Computed values

| crystal | case | functional | remark | q(EF = E_VBM), Si [e] | charge state of lowest formation energy at the Si conduction band minimum [e] |
|---|---|---|---|---|---|
| near-interface N vacancy with incorporated Cl in the Si2N2O/Si(001) stack | 0.2 Å from interface 1 on the Si side | HISS | one site in one model; shallow levels aren't counted | 2 | 0.00 |
| N on Si's site near the interface of Si3N4 on Si(001) | 9.0 Å into the Si from interface 2 | r2SCAN | one site in one model; shallow levels aren't counted | 0.00 | -1 |